Calculated properties

When the reaction Ga-O + NH3 → Ga-NH2 + H-O of one molecule with one Ga-O bond in amorphous Ga2O3 (at one 1.79 Å bond picked for a low transition state and for a low product, with the attacked Ga bonded to 4 O, and the leaving O to 2 Ga at an angle of 103° to the bond, in the product) is calculated with r2SCAN+rVV10 (remark: a learned potential made the glass; other bonds change too; the attacked bond doesn't fully break), the distance from the attacked Ga to the leaving O is 2.08 Å, the distance from the attacked Ga to the molecule's N is 1.98 Å, the distance from the molecule's N to the transferred H is 3.72 Å and the distance from the leaving O to the transferred H is 0.98 Å. We ran r²SCAN on an isolated 0.68 nm thick (11-20) slab of hexagonal ruthenium (P63/mmc, no. 194) (thickness: 5 atomic layers, adsorbate: F (ordered, top side only), coverage: 5 atoms/nm²) (remark: not checked against measurements; magnetic here, unlike the bulk, perhaps spuriously) and found that its adsorption energy per F atom (against ½ F2, negative if bound, without zero-point energy) is -3.68 eV. We ran r²SCAN on Mg_{Ga}-Fe_{Ga} in alpha-gallium nitride (charge -1, Cs symmetry, local vibrational mode: the 3rd highest of 3, in a phonon gap) (remark: its lab check passed, but had no case like this) and found that its isotope shift of the harmonic wavenumber (²⁶Mg in place of ²⁴Mg at the defect's Mg) is -5.0 cm-1. When a Ga atom (bonded to 4 O; 3.65 Å from the defect) at interstitial H (charge +1; as a hydroxyl; nearest metals Ga at 2.3 Å, Zn at 2.3 Å, Ga at 2.7 Å, Ga at 3.0 Å and Ga at 3.6 Å) in amorphous oxide of Ga and Zn in the atomic ratio 5:1 is calculated with r²SCAN (remark: such values missed their lab check; a learned potential made the glass; the sign means little, as η is near 1), the quadrupole coupling C_Q of ⁷¹Ga is 20.4 MHz and the field-gradient asymmetry η is 0.97. When the As_{Te} defect in rhombohedral bismuth telluride (R-3m, no. 166) (6c site, 3 Bi and 2 Te neighbors at an average distance of 3.36 Å) is calculated with HSE (remark: a charge may not be stable; a further charge may be stable; this method missed its lab check), the highest stable charge is 1 e. When F (interstitial) at the CoSi2(111)∥Ti(0001) coincidence interface (CoSi2 termination: Si) (one solute atom per 0.86 nm², with Ti strained -2.2% and -2.2% to fit a 7:12 surface-cell match at 10.9° rotation) is calculated with GGA-PBEsol (remark: not checked against measurements; an idealized interface, with no sites tried inside the Ti; the partner has distorted; it has slipped into the other material's first layer; the interface was relaxed in a higher electronic state), the segregation energy from its most stable form, which pushes one Co off its site into an interstice, in bulk CoSi2 (negative if bound) (most stable site) is -3.12 eV. When the gas-phase protolysis Rh(CH2CHCH2)3 + CH3SH → Rh(CH2CHCH2)2(CH3S) + CH3CHCH2 is calculated with PBE0-D3(BJ)//ωB97X-D3(BJ) (remark: the same calculation in ωB97M-V missed its lab check on transition metals' reaction enthalpies), the reaction enthalpy at 298 K is -20.0 kJ/mol. We ran rev-vdW-DF2 on the surface reaction Al(CH3)3(ads) + MoO2I2(ads) → Al(CH3)3I(ads) + MoO2I(ads) on Mo(111) (remark: this method missed its lab check; a bond is so stretched that an adsorbate may be little more than its pieces; the barrier may be far too high, as the path may not begin at the reactant's lowest pose; only an estimate, as no saddle converged; further bonds break past the saddle) and found that its activation barrier from the separately adsorbed reactants is 3.23 eV. When the band of the antisymmetric Ti-O stretch of O bonded to Si and three Ti (2 modes per cell) at the reacting site after the step O-H* + SiMe3(NMe2) → O-SiMe3* + HNMe2 on TiN(111) with a full next-N-site layer of O, one in three of them bearing H (in-plane cell area of 0.9 nm²) is calculated with r2SCAN+rVV10 (remark: such values missed their lab check in r2SCAN+rVV10; an idealized termination; the product may have lower forms; less sure, as it couples to atoms that were held), the harmonic wavenumber (intensity-weighted mean) is 395 cm-1 and the harmonic wavenumber with D in place of H is 381 cm-1. We ran r²SCAN on Os_{i} migration in hexagonal AlCTa2 (P63/mmc, no. 194) and found that its magnetic moment of Os (at the transition state) is 0 μB, its relaxation volume (at the transition state) is 14.2 Å³, its shortest Os-Al distance (at the transition state) is 2.33 Å and its shortest Os-Ta distance (at the transition state) is 2.55 Å. We ran RPBE + harmonic transition-state theory on rescaled r2SCAN geometries and vibrations on He_{i} migration in cubic tungsten (Pm-3n, no. 223) (p(He) = 1 bar, dilute-solution approximation, compound formation neglected) (remark: not checked against measurements; rough, as the barrier is comparable to kT) and found that its log10 of the permeability in atoms/(m s) (100 °C) is -64.1, its log10 of the permeability in atoms/(m s) (400 °C) is -28.4 and its log10 of the permeability in atoms/(m s) (800 °C) is -11.8. We ran r²SCAN on an extra Pd atom in amorphous Si3N4 (mean over cells' lowest sites) (remark: not checked against measurements; a learned potential made the glass; the guest binds to a flaw of the glass in some cells; charge or spin leaves the guest in some cells) and found that its transition level above valence band (0/-1) is 2.28 eV. We ran RPBE on r2SCAN geometries on Be_{i} migration in hexagonal titanium (P63/mmc, no. 194) (remark: not checked against measurements; activation energies built on it missed their lab check) and found that its migration barrier (along [001]) is 0.52 eV and its migration barrier (in all three dimensions) is 0.57 eV. When interstitial Fe in monoclinic HfO2 (P21/c) (net spin 4 μB at charge +2 and 3 μB at charge +1) is calculated with DD-r2SCAN (remark: the host also self-traps holes; such values missed their lab check), the vertical emission energy if radiative (hole capture at charge +1) is 3.11 eV and the vertical photoionization energy (hole release from charge +2) is 5.04 eV. When the gas-phase dissociative electron attachment e⁻ + Y(vinyl)3 → Y(vinyl)2⁻ + C2H3 is calculated with PBE0-D3(BJ)//ωB97X-D3(BJ) (remark: not checked against measurements), the thermochemical threshold energy at 0 K is 2.76 eV. We ran ωB97M-V/C-PCM//B3LYP-D4 on the bond-cleaving attack of HF, accompanied by HCl, on the Si–N bond of the Si3N4 cluster model Si(NH2)2(OH)-NH2 in water (associative mechanism, 3 additional explicit waters, preformed etchant complex at 1 mol/L) (remark: this method missed its lab check; ωB97M-V's Si-N barriers are far below those from measured etch rates) and found that its Gibbs energy barrier at 25 °C (largest rise from the reactants or any minimum reached first) is 25.8 kJ/mol and its log10 of the Eyring rate per bond in s⁻¹ (25 °C, 1 mol/L of preassociated etchant) is 8.3. When the reaction Y* + 3 CH3SH(g) → Y vacancy holding 3 H + Y(SCH3)3(g) at a top Y atom (originally bonded to 5 O) on clean bixbyite Y2O3(111) (surface area of 1.94 nm² per cell) is calculated with HSE06-D3(BJ)//r2SCAN+rVV10 (remark: r2SCAN+rVV10 missed its lab check on which materials etch), the overall reaction energy per atom removed is 2.37 eV. We ran rev-vdW-DF2 on the dissociation of adsorbed Si3H8 into adsorbed SiH3SiHSiH3 and H on F-covered, Si-terminated tetragonal MoSi2(112) (14.5 F nm⁻²) (in-plane cell area 1.24 nm²) (remark: the layer has a lower arrangement that the search missed; the surface itself rearranges; counts from the reactant's rearranged layer; may include a further rebuilding of the surface) and found that its Si-H distance in the transition state (breaking bond) is 2.10 Å, its magnitude of the transition state's imaginary frequency (rigid slab) is 772 cm-1, its net Bader charge on the adsorbate in the transition state is -0.12 e and its zero-point correction to the forward barrier is -0.03 eV. When aniline adsorbed on fluorinated α-Al2O3(1-102), with 8.2 terminal F and 8.2 bridging F per nm² (molecular adsorption, coverage 0.82 nm⁻²) is calculated with r2SCAN+rVV10 (remark: the surface is metastable, as it has a lower form; a bond of the surface opens), the deformation energy of the surface is 1.38 eV, the deformation energy of the adsorbate is 0.13 eV, the interaction energy of the deformed adsorbate and surface is -3.98 eV and the nonlocal dispersion term of the adsorption energy is -0.41 eV. We ran transition-state theory on r2SCAN+rVV10 on one H2O molecule in GeO2 in the amorphous state (at one cell's bottleneck, in a ring of 11 Ge and 11 O atoms, centred 2.18 Å from the nearest atom of the undisturbed glass, closest contact H to O 1.89 Å) (remark: not checked against measurements; a learned potential made the glass; may hold only below about 10^-1 Pa; uncertain by an order of magnitude or more; a real film may be far more permeable) and found that its log10 of the permeability in mol/(m s Pa) (that cell's, dilute gas, 25 °C) is -12.9. We ran HSE on V_O with added H near the a-HfO2/a-SiO2 interface (0.8 Å into the a-SiO2 from interface 1) (remark: one site in one model) and found that its net spin moment (charge state 0) is 1 μB, its length of the H atom's shortest bond, to Si (charge state 0) is 1.485 Å, its intrinsic atomic orbital (IAO) charge of the H atom (charge state 0) is -0.23 e and its largest Hirshfeld spin of one atom, on Si (charge state 0) is 0.58 μB. We ran r²SCAN on bulk SnO2 (P42/mnm) in which Mn substitutes for 4.17 mol% of the Sn (dopant density 1.1×10²¹ cm⁻³) (periodic charge-neutral doping, pristine r2SCAN lattice constants, SOC not included) (remark: not checked against measurements) and found that its mean energy of the second-lowest minority-spin Mn d level in the conduction band (above the valence band edge) is 3.65 eV, its bottom of the second-lowest minority-spin Mn d level in the conduction band (above the valence band edge) is 3.38 eV, its top of the second-lowest minority-spin Mn d level in the conduction band (above the valence band edge) is 3.79 eV, its filling of the second-lowest minority-spin Mn d level in the conduction band is 0.0 % and its share on Mn of the second-lowest minority-spin Mn d level in the conduction band is 58 %. We ran DD-PBE0 on HSE06 geometries on the Y_{Al} defect in wurtzite aluminum nitride (Q = +1, S = 1/2, point group ~Cs) and found that its net spin on all the Al atoms is -0.01 electrons, its net spin on all the N atoms is 0.95 electrons and its net spin on all the Y atoms is 0.05 electrons. We ran G0W0@ωB97X-D3(BJ)//ωB97X-D3(BJ) on gaseous Si2H5Cl (name: chlorodisilane) and found that its binding energy of occupied level 1 (counted from the highest, with levels of like energy grouped) is 10.7 eV, its binding energy of occupied level 2 (counted from the highest, with levels of like energy grouped) is 11.7 eV, its binding energy of occupied level 3 (counted from the highest, with levels of like energy grouped) is 12.6 eV, its binding energy of occupied level 4 (counted from the highest, with levels of like energy grouped) is 12.8 eV, its binding energy of occupied level 5 (counted from the highest, with levels of like energy grouped) is 12.9 eV and its binding energy of occupied level 6 (counted from the highest, with levels of like energy grouped) is 13.8 eV.